First-principles data

r2SCAN predicts that an As vacancy with added NH near the interface of Al2O3 on cation-terminated In0.5Ga0.5As(001) (2.0 Å into the In0.5Ga0.5As from interface 1, its upper cation-terminated (001) face against Al2O3) (remark: one site in one model; shallow levels aren't counted) has a defect charge q stable over the whole In0.5Ga0.5As bandgap of 1 e.